## InGaZnO4 (amorphous, quench rate = 270 K/ps), O atom (bonded to 1 In and 3 Zn at 1.89 to 2.17 Å) (the higher in coupling of 2 such), defect-free, melt-quenched sample 8
r2SCAN with semicore states results
remark: such values missed their lab check; a learned potential made the glass
¹⁷O quadrupole coupling C_Q (eQV_zz/h): 3.57 MHz

## a-InGaO (In:Ga = 1:2), O atom (bonded to 2 In and 1 Ga; to 2 In and 2 Ga without the defect; 2.21 Å from the defect) at an O vacancy (charge +2; the missing O was bonded to 1 In and 2 Ga; nearest metals Ga at 1.8 Å, Ga at 2.2 Å, In at 2.7 Å, Ga at 3.5 Å and Ga at 3.5 Å)
HSE06 on r2SCAN geometries results
remark: such values missed their lab check; a learned potential made the glass; includes a lasting rearrangement of the glass
¹⁷O quadrupole coupling C_Q (eQV_zz/h): -4.52 MHz

## a-InZnO (In:Zn = 1:1), O atom (bonded to 2 In and 2 Zn at 1.97 to 2.19 Å), defect-free, melt-quenched sample 1
r2SCAN results
remark: such values missed their lab check; a learned potential made the glass
¹⁷O quadrupole coupling C_Q (eQV_zz/h): -1.15 MHz
EFG tensor asymmetry: 0.25

## a-InGaO (In:Ga = 1:1), O atom (bonded to 2 In and 1 Ga at 1.84 to 2.18 Å) (the higher in coupling of 2 such), defect-free, melt-quenched sample 3
LAK on r2SCAN geometries results
remark: such values missed their lab check; a learned potential made the glass; the sign means little, as η is near 1
¹⁷O quadrupole coupling C_Q (eQV_zz/h): 4.33 MHz

## amorphous In-Ga-Zn-O (In:Ga:Zn = 5:1:6), O atom (bonded to 4 Zn; 3.41 Å from the defect) at an O vacancy (charge +2; the missing O was bonded to 2 In and 2 Zn; nearest metals Zn at 2.0 Å, Zn at 2.4 Å, In at 2.4 Å, In at 2.7 Å and Zn at 3.0 Å)
LAK on r2SCAN geometries results
remark: such values missed their lab check; a learned potential made the glass
¹⁷O quadrupole coupling C_Q (eQV_zz/h): 1.54 MHz

## amorphous In-Ga-Zn-O (In:Ga:Zn = 2:2:1), O atom (bonded to 3 Ga at 1.82 to 1.91 Å), defect-free, melt-quenched sample 2
HSE06 on r2SCAN geometries results
remark: such values missed their lab check; a learned potential made the glass
¹⁷O quadrupole coupling C_Q (eQV_zz/h): 6.13 MHz

## amorphous In-Ga-Zn-O (In:Ga:Zn = 1:3:2), O atom (neighbours Ga at 1.82 Å (which has 4 O), Zn at 1.94 Å (4 O), Zn at 1.98 Å (4 O); 2.89 Å from the defect) at an O vacancy (charge +2; the missing O was bonded to 3 Ga; nearest metals Ga at 2.3 Å, Ga at 2.6 Å, Ga at 2.8 Å, Ga at 2.8 Å and Zn at 2.9 Å)
r2SCAN results
remark: such values missed their lab check; a learned potential made the glass
¹⁷O quadrupole coupling C_Q (eQV_zz/h): 4.79 MHz
EFG tensor asymmetry: 0.60

## amorphous In-Ga-Zn-O (In:Ga:Zn = 1:1:2), O atom (bonded to 1 In and 3 Zn; to 2 In and 2 Zn without the defect; 3.83 Å from the defect) at an O vacancy holding two H (charge 0; as two H on metals; the missing O was bonded to 1 In and 3 Zn; nearest metals Zn at 1.8 Å, In at 2.1 Å, Zn at 2.1 Å, Zn at 2.6 Å and Zn at 3.5 Å)
LAK on r2SCAN geometries results
remark: such values missed their lab check; a learned potential made the glass
¹⁷O quadrupole coupling C_Q (eQV_zz/h): -1.87 MHz

## amorphous In-Ga-Zn-O (In:Ga:Zn = 4:2:3), O atom (bonded to 3 In and 1 Zn; 3.94 Å from the defect) at interstitial H (charge -1; as a hydroxyl; nearest metals In at 2.6 Å, In at 2.7 Å, In at 3.0 Å, Zn at 3.0 Å and In at 3.2 Å)
HSE06 on r2SCAN geometries results
remark: such values missed their lab check; a learned potential made the glass; metals trap two of the electrons, and in HSE06 such forms are almost never as stable as charge +1
¹⁷O quadrupole coupling C_Q (eQV_zz/h): -3.52 MHz

## amorphous In-Ga-Zn-O (In:Ga:Zn = 1:2:1), O atom (bonded to 2 In, 1 Ga and 1 Zn at 1.91 to 2.49 Å), defect-free, melt-quenched sample 4
r2SCAN results
remark: such values missed their lab check; a learned potential made the glass; the sign means little, as η is near 1
¹⁷O quadrupole coupling C_Q (eQV_zz/h): -3.08 MHz
EFG tensor asymmetry: 0.98

## amorphous In-Ga-Zn-O (In:Ga:Zn = 4:1:1), O atom (bonded to 2 In, 1 Ga and 1 Zn at 1.89 to 2.40 Å), defect-free, melt-quenched sample 3
LAK on r2SCAN geometries results
remark: such values missed their lab check; a learned potential made the glass
¹⁷O quadrupole coupling C_Q (eQV_zz/h): 1.88 MHz

## amorphous In-Ga-Zn-O (In:Ga:Zn = 2:1:1), O atom (bonded to 1 In and 3 Zn; 3.39 Å from the defect) at interstitial H (charge +1; as a hydroxyl; nearest metals Ga at 2.5 Å, Zn at 2.6 Å, In at 2.7 Å, Zn at 2.8 Å and In at 3.0 Å)
r2SCAN results
remark: such values missed their lab check; a learned potential made the glass; includes a lasting rearrangement of the glass
¹⁷O quadrupole coupling C_Q (eQV_zz/h): 0.91 MHz
EFG tensor asymmetry: 0.73

## amorphous In-Zn oxide (In:Zn = 1:3), O atom (bonded to 2 In and 2 Zn; 3.81 Å from the defect) at an O vacancy (charge +2; the missing O was bonded to 2 In and 2 Zn; nearest metals Zn at 1.8 Å, Zn at 2.4 Å, In at 2.6 Å, Zn at 2.6 Å and In at 2.7 Å)
r2SCAN results
remark: such values missed their lab check; a learned potential made the glass
¹⁷O quadrupole coupling C_Q (eQV_zz/h): 2.27 MHz
EFG tensor asymmetry: 0.41

## amorphous In-Ga-Zn oxide (In:Ga:Zn = 1:4:1), O atom (bonded to 2 In and 1 Ga; 3.18 Å from the defect) at interstitial H (charge -1; as H on metal; nearest metals Ga at 1.6 Å, Ga at 2.9 Å, Ga at 3.1 Å, In at 3.2 Å and In at 3.2 Å)
LAK on r2SCAN geometries results
remark: such values missed their lab check; a learned potential made the glass; usually not the lowest form at this charge; includes a lasting rearrangement of the glass
¹⁷O quadrupole coupling C_Q (eQV_zz/h): 4.03 MHz

## amorphous In-Ga-Zn-O (In:Ga:Zn = 3:1:2), O atom (bonded to 2 In, 1 Ga and 1 Zn; 2.96 Å from the defect) at an O vacancy holding two H (charge +2; as one H on metal and a hydroxyl; the missing O was bonded to 4 In; nearest metals In at 2.0 Å, In at 2.2 Å, In at 2.3 Å, In at 2.5 Å and Ga at 3.5 Å)
r2SCAN results
remark: such values missed their lab check; a learned potential made the glass; includes a lasting rearrangement of the glass
¹⁷O quadrupole coupling C_Q (eQV_zz/h): 2.77 MHz
EFG tensor asymmetry: 0.35

## a-GaZnO (Ga:Zn = 1:2), O atom (bonded to 1 Ga and 3 Zn; 3.25 Å from the defect) at interstitial H (charge +1; as a hydroxyl; nearest metals Ga at 2.4 Å, Zn at 2.5 Å, Zn at 2.6 Å, Ga at 2.8 Å and Zn at 3.1 Å)
LAK on r2SCAN geometries results
remark: such values missed their lab check; a learned potential made the glass
¹⁷O quadrupole coupling C_Q (eQV_zz/h): 2.34 MHz

## amorphous In-Ga-Zn-O (In:Ga:Zn = 1:1:4), O atom (bonded to 4 Zn; 3.60 Å from the defect) at an O vacancy holding two H (charge +2; as one H on metal and a hydroxyl; the missing O was bonded to 4 Zn; nearest metals Zn at 2.0 Å, Zn at 2.3 Å, Zn at 2.3 Å, Zn at 2.3 Å and Zn at 3.5 Å)
r2SCAN results
remark: such values missed their lab check; a learned potential made the glass
¹⁷O quadrupole coupling C_Q (eQV_zz/h): -2.37 MHz
EFG tensor asymmetry: 0.68